Computed values

According to r2SCAN, SrLiAuGeS2Se2 [P1] (remark: doubtful: the cell and its end members may not have kept one structure) has a formation energy referenced to the C2 phases of SrLi<sub>2</sub>GeS<sub>2</sub>Se<sub>2</sub> and SrAu<sub>2</sub>GeS<sub>2</sub>Se<sub>2</sub> of 26.09 meV atom⁻¹.